Calculated properties

- Ca-Pt-Ga compound CaPt<sub>4</sub>Ga<sub>2</sub> (P4<sub>2</sub>/mnm, no. 136): r²SCAN quadrupole coupling size (Ga) 33.5 MHz, highest NQR line (Ga) 16.7 MHz
- K2TcI2Br4 (C2/m): r²SCAN+rVV10 quadrupole coupling size (Tc) 4.33 MHz, highest NQR line (Tc) 0.721 MHz, field gradient Vzz (I) 47.3 ×10²¹ V/m², field gradient's asymmetry (I) 0.01, quadrupole coupling size (I) 787 MHz, highest NQR line (I) 236 MHz
- ScZr2Ti3N6 (C2/m): r²SCAN quadrupole coupling size (Zr) 3.51 MHz, highest NQR line (Zr) 0.986 MHz
- BaPaNbO6 (P-31c): r²SCAN quadrupole coupling size (O) 0.631 MHz, highest NQR line (O) 0.172 MHz
- Ta-Mn-Ni compound Ta<sub>2</sub>MnNi<sub>9</sub> (P4/mmm, no. 123): r²SCAN quadrupole coupling size (Mn) 2.58 MHz, highest NQR line (Mn) 0.774 MHz
- rubidium copper indium fluoride Rb<sub>3</sub>Cu<sub>2</sub>InF<sub>9</sub> (C2/m, no. 12): r²SCAN+U quadrupole coupling size (In) 52.3 MHz, highest NQR line (In) 8.69 MHz
- Mg-Cu-Zn compound MgCu<sub>2</sub>Zn<sub>9</sub> (P6/mmm, no. 191): r²SCAN quadrupole coupling size (Cu) 8.42 MHz, highest NQR line (Cu) 4.21 MHz
- Ta-V-Ru compound Ta<sub>2</sub>VRu<sub>5</sub> (Pbam, no. 55): r²SCAN quadrupole coupling size (V) 4.31 MHz, highest NQR line (V) 0.890 MHz
- palladium indium antimonide Pd<sub>9</sub>In<sub>2</sub>Sb (P4/mmm, no. 123): r²SCAN quadrupole coupling size (Sb) 8.40 MHz, highest NQR line (Sb) 2.52 MHz
- HfTaMn4 (P-6m2): r²SCAN quadrupole coupling size (Ta) 867 MHz, highest NQR line (Ta) 184 MHz
- lithium calcium rhodium fluoride LiCaRhF<sub>6</sub> (P-31c, no. 163): r²SCAN quadrupole coupling size (Ca) 1.23 MHz, highest NQR line (Ca) 0.263 MHz, field gradient Vzz (Rh) -1.00 ×10²¹ V/m², field gradient's asymmetry (Rh) 0.00, field gradient Vzz (F) 13.8 ×10²¹ V/m², field gradient's asymmetry (F) 0.25
- CaCl<sub>6</sub>GeNa<sub>2</sub> (R3, no. 146): r²SCAN+rVV10 quadrupole coupling size (Ge) 0.425 MHz, highest NQR line (Ge) 0.071 MHz
- magnesium scandium vanadium sulfide Mg<sub>2</sub>Sc<sub>3</sub>VS<sub>8</sub> (R-3m, no. 166): r²SCAN quadrupole coupling size (Sc) 3.94 MHz, highest NQR line (Sc) 0.840 MHz, field gradient Vzz (V) 6.42 ×10²¹ V/m², field gradient's asymmetry (V) 0.73, quadrupole coupling size (V) 8.08 MHz, highest NQR line (V) 1.63 MHz
- SrHfF6 (Cmme): r²SCAN quadrupole coupling size (Hf) 1730 MHz, highest NQR line (Hf) 371 MHz
- potassium sodium plutonium chloride KNaPuCl<sub>6</sub> (P-31c, no. 163): r²SCAN+U quadrupole coupling size (Na) 0.462 MHz, highest NQR line (Na) 0.241 MHz, field gradient Vzz (Cl) 5.94 ×10²¹ V/m², field gradient's asymmetry (Cl) 0.37, quadrupole coupling size (Cl) 11.7 MHz, highest NQR line (Cl) 6.00 MHz
- C<sub>14</sub>H<sub>14</sub>Cl<sub>2</sub>N<sub>2</sub>OZn (P-1, no. 2): r²SCAN+rVV10 quadrupole coupling size (O) 10.1 MHz, highest NQR line (O) 2.87 MHz
- C<sub>18</sub>H<sub>28</sub>Br<sub>2</sub>O<sub>2</sub> (P-1, no. 2): r²SCAN+rVV10 quadrupole coupling size (Br) 568 MHz, highest NQR line (Br) 285 MHz
- C20H16Br2CuN8O8 (P-1): r²SCAN+rVV10 quadrupole coupling size (Br) 571 MHz, highest NQR line (Br) 290 MHz
- C<sub>16</sub>H<sub>16</sub>N<sub>2</sub>OS (P-1, no. 2): r²SCAN+rVV10 quadrupole coupling size (S) 34.0 MHz, highest NQR line (S) 19.3 MHz
- Ba-Pd-Pt-Al compound BaPdPtAl<sub>2</sub> (P4/nmm, no. 129): r²SCAN quadrupole coupling size (Pd) 184 MHz, highest NQR line (Pd) 55.2 MHz
- sodium magnesium hafnium sulfide Na<sub>2</sub>MgHfS<sub>4</sub> (P2/m, no. 10): r²SCAN quadrupole coupling size (Hf) 1119 MHz, highest NQR line (Hf) 239 MHz
- Sr-Mg-Rh-Ga compound SrMg<sub>2</sub>RhGa (P4/mmm, no. 123): r²SCAN quadrupole coupling size (Mg) 17.9 MHz, highest NQR line (Mg) 5.29 MHz, field gradient Vzz (Rh) -5.06 ×10²¹ V/m², field gradient's asymmetry (Rh) 0.00, field gradient Vzz (Ga) -18.0 ×10²¹ V/m², field gradient's asymmetry (Ga) 0.00
- barium gadolinium protactinium oxide Ba<sub>2</sub>GdPaO<sub>6</sub> (C2/m, no. 12): r²SCAN quadrupole coupling size (Gd) 138 MHz, highest NQR line (Gd) 70.3 MHz
- Ru-Ta-Al compound Ru<sub>2</sub>TaAl (P4/mmm, no. 123): r²SCAN quadrupole coupling size (Ta) 386 MHz, highest NQR line (Ta) 82.6 MHz, field gradient Vzz (Al) 0.85 ×10²¹ V/m², field gradient's asymmetry (Al) 0.00, quadrupole coupling size (Al) 3.02 MHz, highest NQR line (Al) 0.905 MHz
- NaCo2AlF8 (P2/m): r²SCAN+U quadrupole coupling size (Co) 84.9 MHz, highest NQR line (Co) 16.6 MHz, field gradient Vzz (Al) 1.45 ×10²¹ V/m², field gradient's asymmetry (Al) 0.01, quadrupole coupling size (Al) 5.15 MHz, highest NQR line (Al) 1.55 MHz
- SrRh2GeSi (P4/nmm): r²SCAN quadrupole coupling size (Ge) 37.6 MHz, highest NQR line (Ge) 6.27 MHz, field gradient Vzz (Si) -2.22 ×10²¹ V/m², field gradient's asymmetry (Si) 0.00
- beta-CsBiS2 (P21/c): r²SCAN+rVV10 quadrupole coupling size (Bi) 342 MHz, highest NQR line (Bi) 53.7 MHz
- LiMgRhF6 (P42nm): r²SCAN quadrupole coupling size (Mg) 2.82 MHz, highest NQR line (Mg) 0.801 MHz, field gradient Vzz (Rh) 3.10 ×10²¹ V/m², field gradient's asymmetry (Rh) 0.21
- AgBr<sub>6</sub>NaSb (P312, no. 149): r²SCAN+rVV10 quadrupole coupling size (Br) 276 MHz, highest NQR line (Br) 143 MHz
- Sr-Zn-Al compound SrZnAl<sub>3</sub> (Cmcm, no. 63): r²SCAN quadrupole coupling size (Zn) 8.97 MHz, highest NQR line (Zn) 2.68 MHz
- Mg2CoBr6 (P-31m): r²SCAN+U+rVV10 quadrupole coupling size (Co) 83.4 MHz, highest NQR line (Co) 17.9 MHz, field gradient Vzz (Br) 5.99 ×10²¹ V/m², field gradient's asymmetry (Br) 0.49, quadrupole coupling size (Br) 44.7 MHz, highest NQR line (Br) 23.2 MHz
- magnesium indium silicide MgInSi (P2<sub>1</sub>/m, no. 11): r²SCAN quadrupole coupling size (In) 280 MHz, highest NQR line (In) 46.2 MHz, field gradient Vzz (Si) -1.52 ×10²¹ V/m², field gradient's asymmetry (Si) 0.17